Simulation summary

DFT (LDA) gives MgMn<sub>2</sub>P<sub>2</sub> in P-3m1, No. 164 a ΔH<sub>f</sub> of -0.38 eV atom⁻¹.